Simulation summary

DFT-r2SCAN gives Ni5Au2Sb (I4/mmm) (fixed Ni5Mn2Sb cell) a mean distance to the nearest neighbour of 2.534 Å and a mean distance from the Au site to its 12 nearest neighbours of 2.631 Å.
r2SCAN+D3(BJ) predicts that PbSnZn2Te4 (P3m1) has a computed band gap of 0.54 eV.
DFT-HSE06 predicts that Pb3SeTe2 (Cmmm) (pressurized to 2 GPa) has a density of states within about 0.2 eV of the Fermi level of 0.281 states/eV per atom.
rVV10 gives tetradecafluoropentacene (C2/m) (pressurized to 4 GPa) (remark: without LO-TO splitting) a highest zone-center phonon frequency of 2259 cm-1.
DFT-PBEsol predicts that Hf3Zr2O10 (R-3m) has a formation energy of -3.53 eV/atom.
DFT-HSE06 gives CaVNO2 (I4/mcm) (fixed CaTaNO2 cell) (remark: doubtful) a computed band gap of 0.39 eV.
DFT-PBEsol gives a sheet of TaSSe (fixed MoSSe cell) (remark: doubtful) a work function of 5.59 eV.
rev-vdW-DF2 predicts that HfPtS3Te (P3m1) has a median energy of the optical transitions of 2.629 eV.